gaseous InMe2(NH3), name: amminedimethylindium by binary-encounter-Bethe (BEB) theory on Hartree-Fock orbitals with an ωB97M-V threshold (remark: not checked against measurements) => electron-impact TICS at 50 eV 13.5 Å², electron-impact TICS at 70 eV 14.1 Å², electron-impact TICS at 100 eV 13.6 Å², electron-impact TICS at 200 eV 10.8 Å², electron-impact TICS at 500 eV 6.44 Å², electron-impact TICS at 1000 eV 3.94 Å²
gaseous Zr(NH2)2, name: diamidozirconium by binary-encounter-Bethe (BEB) theory on Hartree-Fock orbitals with an ωB97M-V threshold (remark: not checked against measurements; its ionization threshold is unsure; Hartree-Fock's electronic state may differ from DFT's; a ground state's spin is unsure; spin-contaminated) => electron-impact TICS at 50 eV 10.6 Å², electron-impact TICS at 70 eV 10.9 Å², electron-impact TICS at 100 eV 10.4 Å², electron-impact TICS at 200 eV 8.07 Å², electron-impact TICS at 500 eV 4.69 Å², electron-impact TICS at 1000 eV 2.84 Å²